Simulation summary

## YMn2Ga4 (I4/mmm), (101) surface, 12.1 Å film
DFT-HSE06 results
remark: doubtful: it includes the strain energy of another functional's geometry
specific surface energy: 0.72 J/m²

## Mo2NiAl5 (P4/mmm), Re substituting for Mo (next to 12 Al), 1 in 8
PBEsol+DMFT results
maximum long-time d-shell magnetic moment in the paramagnetic phase: 0.305 μ_B
instantaneous d-shell moment (maximum over sites): 1.694 μ_B

## Zr$_2$Ni$_2$Sn (P4$_2$/mnm, No. 136), (100) facet, 7.0 Å thick film
r2SCAN+rVV10 results
vacuum work function: 3.76 eV

## Bi5SbSe3Te6 (Cm)
r2SCAN+D3(BJ) results
cell parameter a: 22.29 Å
length of lattice vector b: 4.286 Å
unit cell dimension c: 11.49 Å
density: 7.290 g/cm3
mean NN distance: 3.001 Å
interaxial angle β in the conventional cell: 115.8 °

## Cd$_5$S$_2$Se$_3$ (Imm2, No. 44), (100) facet, 8.5 Å thick film
PET-MAD-S 1.6 (machine-learned potential) results
specific surface energy: 0.39 J/m²

## Li$_2$HgSiSe$_4$ (I$\bar{4}$2m, No. 121), (100) facet, 14.3 Å thick film
DFT-HSE06 results
calculated energy gap: 1.65 eV

## Ti4TaNbP2 (Amm2)
DFT-r2SCAN results
isotropic aggregate V$_S$: 3.645 km/s
Debye temperature Θ$_D$ from the average sound velocity: 484.6 K

## Ba2InO3Cl (P4/nmm)
HISS results
calculated energy gap: 4.17 eV